Computed values

RbVS2O8 (C2/m)
functional: r²SCAN
mean bond length between the Rb site and its 10 nearest neighbours: 3.061 Å

Ba6MgAg (No. 139)
functional: HSE
softest optical mode frequency at q = 0 (negative if unstable): 32.55 cm⁻¹

Si (C2/m)
functional: HSE
theoretical energy gap: 0.82 eV
lab value: Si (cubic, Fd-3m): band gap = 1.12 eV (298 K)

SrTaNO2 (No. 46)
functional: SevenNet-l3i5 (machine-learned potential)
remark: without LO-TO splitting
highest phonon wavenumber at q = 0 (without LO–TO splitting): 907 cm⁻¹

W3Se4STe (No. 8), at 2 gigapascals
functional: r2SCAN+rVV10
theoretical energy gap: 0.92 eV

Fe2Pd9Bi (I4/mmm), at 7.5 GPa
functional: SevenNet-0 (machine-learned potential)
remark: not the ground state
volume per atom: 15.2 Å³/atom

ZnIrH6 (No. 148)
functional: vdW-DF-C09
remark: doubtful: it includes the strain energy of another functional's geometry
formation energy from the elements: 0.21 eV per atom

Mg2CdY3Cu3 (No. 38), -2.25% (001) biaxial strain
functional: GGA-PBEsol
electronic DOS in a window of about ±0.2 eV centered on the Fermi energy: 0.782 states/eV per atom
E(ε) − E(0): 7.335 meV atom⁻¹
direction-averaged in-plane stress σip (positive for tension): -2.468 GPa